DFT results

| Compound | Symmetry | Case | Method | Remark | Anisotropic hf constant b(¹⁸¹Ta) (defined by A∥ = a + 2b) [MHz] |
|---|---|---|---|---|---|
| monoclinic HfO2 | P21/c | N on O's site next to Ta on Hf's site, charge -1, spin 1/2, on the O site with 4 Hf at a mean 2.20 Å, about C1 symmetry, nucleus: Ta with 6 O at 2.05 to 2.24 Å and 1 N at 2.12 Å, part of the defect and with the most spin | r2SCAN on HSE06 geometries | transition-metal guests' couplings missed their lab check; the orbital term is left out, and may be large; the isotropic part lacks core polarization; in a test radical the isotropic part was over 25% off the all-electron value | -51.7 |